Computed values

At the DFT-r2SCAN level, Zr3Co4NiB2 (P4/mbm) shows a largest atomic moment of 1.10 μB, a magnetisation of 0.31 T, a size of the spin polarisation at Fermi level of 66 % and a lead of parallel spins over the best other order of 15 meV per magnetic atom.

According to DFT-r2SCAN, orthorhombic VW₂CP (Cmcm) has a magnetic moment of 0.00 μB per atom.

According to r²SCAN+rVV10, rhombohedral AuScSe₂ (R-3m) (without spin polarization) has a calculated band gap of 0.72 eV.

At the PBEsol+DMFT at 600 K, paramagnetic level, monoclinic Mg₅Co₂O₇ (C2/m) (double counting: following, kelvin: 600) shows a gap of the paramagnet by DMFT of 4.5 eV and a largest instantaneous local moment along one axis by DMFT of 2.90 μB.

At the DFT-r2SCAN level, hexagonal Hf₆Hg₂Se (P-62m) shows a calculated band gap of 0.00 eV.

At the DFT-PBE level, cubic CaPd₂Sb (Fm-3m) shows a shear modulus of 14 GPa and a Young's modulus of 40 GPa.

According to DFT-r2SCAN, La5Cu4P4O4Cl2 (I4/mmm) has a calculated band gap of 0.00 eV.

According to the RPA on formation and cohesion (on PBEsol's orbitals), NbPd2Zn (P4/mmm) has a formation energy by the RPA of -0.50 eV per atom.